Task: estimate the r²SCAN result for BaErCuS3 in Cmcm.
Answer: formation energy -2.00 eV per atom

Q: What does r²SCAN give for Zr5O2N4 in C2/m?
A: The formation energy is -2.22 eV per atom.

Task: estimate the r2SCAN+rVV10 result for Cu2GaTe3 in Cc.
Answer: formation energy -0.24 eV per atom

Task: estimate the r²SCAN result for K2NaFeO3 in C2/m.
Answer: formation energy -1.63 eV per atom